First-principles data

Task: estimate the r2SCAN+U shifted to the HSE06 gap result for F6 Fe1 Sn1 Zn1 (C2, no. 5).
Answer: refractive index at 589 nm (along b) 1.71, refractive index at 589 nm (at 38° from c) 1.72 and refractive index at 589 nm (at 37° from a) 1.72